DFT-r2SCAN predicts that Al at the Zr position in ordered Hf0.5Zr0.5O2 (Cmmm, #65) has a nearest-neighbor Al-O distance (charge state +1) of 1.84 angstrom, an off-center distance of the Al dopant, charge state +1 of 0.29 angstrom, a nearest-neighbor Al-O distance (charge state 0) of 1.91 angstrom and an off-center distance of the Al dopant, charge state 0 of 0.11 angstrom. DFT-r2SCAN predicts that Al at the Zr position in zirconium oxide (ZrO2) (Pca21, #29) has a nearest-neighbor Al-O distance (charge state +1) of 1.83 angstrom and an off-center distance of the Al dopant, charge state +1 of 0.45 angstrom.